Simulation summary

Formula; Space group; Case; Functional; Remark; Isotropic ³¹P hyperfine coupling a [MHz]; Axial ³¹P hyperfine coupling b (A∥ = a + 2b) [MHz]
zinc-blende GaP; F-43m; Si on Ga's site next to a vacancy of P, charge +1, spin 1/2, about Cs symmetry, nucleus: P with 4 Ga at 2.35 to 2.38 Å, 5.89 Å from the atom with the most spin, mean of 2 alike; r²SCAN on HSE06 geometries; "this charge is never the stable one; the isotropic part lacks core polarization"; 89.3; 14.6
ZB InP; -; Pt_In defect, charge +1, spin 1, about Cs symmetry, nucleus: P with 1 Pt at 2.35 Å and 3 In at 2.59 to 2.63 Å, 2.35 Å from the atom with the most spin, mean of 2 alike; HSE06; "the ground state is unsure; the isotropic part lacks core polarization"; 81.7; 26.9